{"compound": "hcp Ru(0001) / 3 atomic planes of O-terminated rutile RuO2(100) / hcp Ru(0001) junction", "system": "listed bottom to top, 12:5:12 surface-cell match, strain ≤ 3%, close-packed rows parallel", "method": "LAK + Landauer transport", "remark": "the same calculation in r2SCAN missed its lab check on sharp joins of pure metals; an idealized interface; a layer is distorted or partly rebuilt; may not be converged; a lower structure may exist", "resistance–area product (RA) [fΩ m²]": 1.07, "R̄ [%]": 64.7, "area-normalised Landauer conductance, G/A [×10¹⁵ S/m²]": 0.6068}